{"compound": "Si0.5Ge0.5(100)-(2×1) surface, each dimer atom capped by one Cl", "system": "etch step (*Si)SiCl3 + H(g) → *Si• + SiHCl3(g) (H• breaking the last Si-Si back bond; once the site has reacted with 2 Cl2), simulation cell with a 1.22 nm² cross-section parallel to the surface", "method": "RPBE//r2SCAN+rVV10", "remark": "not checked against measurements; includes the strain of a crowded layer; one random arrangement of the alloy; other bonds change too", "ΔEr from isolated reactants to desorbed products [eV]": -5.15, "final-state energy before desorption, relative to the separated reactants [eV]": -4.95, "desorption energy of the volatile product [eV]": -0.19}
{"compound": "clean Si(001)-2×1, strained by +1.5% in its plane", "system": "reaction Sn (second layer) + Si (top layer) → Sn (top layer) + Si (second layer) (direct exchange between the top two layers; the two bonded atoms swap places directly, with no adatom or vacancy to help), 2.44 nm² cell", "method": "r2SCAN+rVV10", "remark": "not checked against measurements; a bare dimer is flat rather than buckled in some state; on this stretched face a flat dimer may be lower", "E_rxn [eV]": -0.41, "E_rxn to the product, at the best site located [eV]": -0.63}